Calculated properties

BeZnSe2 (space group P-4m2); LDA (remark: without LO-TO splitting); ω<sub>max</sub>(Γ) 526 cm-1